HSE06 run on tetragonal MoZnSr2O6 finished: smallest HSE06 direct gap between the first and second conduction bands near the band edge (up to 5 eV) = 0.49 eV
r2SCAN run on Pd6MgSb (P4/mmm) finished: theoretical density = 10.39 g/cm3, energy relative to competing phases = 2 meV/atom, cohesive energy per atom = 4.06 eV per atom, D(EF) = 0.54 per eV per atom
r2SCAN run on AlPt5Mn2 (P4/mmm) finished: formation energy = -0.73 eV per atom
rev-vdW-DF2 run on Al2SeS (P3m1) finished: formation energy = -0.58 eV per atom
HSE06 run on Cs2GeO2Se (P-1) finished: theoretical energy gap = 3.79 eV
r²SCAN+rVV10 run on NbSr2O4 (I4/mmm) finished: volume = 14.5 Å^3/atom
r2SCAN run on AuPr2P3(110) slab (Pnma) finished: work function Φ = 3.28 eV
evGW0 run on gold(I) cyanide (AuCN) (P6mm) finished: theoretical energy gap = 2.33 eV
r2SCAN run on Zn2PtCa3 (Pnma) finished: magnetic moment = 0.00 μB per atom
r²SCAN+rVV10 run on BaZrTe3 (Pnma) finished: volume = 33.6 Å^3/atom
HSE06 run on InAsTe3 (P21/c) finished: magnetic moment = 0.00 μB per atom
r2SCAN run on LiTiCoGe (F-43m) finished: bulk elastic modulus = 151 GPa